Task: estimate the PBEsol result for rhombohedral Mn3FeSi4 (R3) (+3% shear strain between [1-100] and [0001]).
Answer: average DOS within approximately ±0.2 eV of the Fermi level 0.769 states/eV per atom, spin polarisation of the electronic states near the Fermi level -37.90 %, largest on-site spin moment 0.870 μB, elastic strain energy 4.371 meV per atom and shear stress 4.235 GPa

Task: estimate the HSE06@PBE result for rhombohedral ZnBi2SnO6 (R3).
Answer: theoretical min. direct gap 4.603 eV

Task: estimate the PET-MAD-S 1.6 (machine-learned potential) result for trigonal ordered Ge0.25Si0.75 (P3m1).
Answer: average volume per atom 20.8 Å³/atom

Task: estimate the PBE+rVV10L result for orthorhombic ordered W0.25Mo0.75Te2 (Pmm2) (remark: doubtful).
Answer: reciprocal of the direction-averaged inverse hole effective mass 1.433 mₑ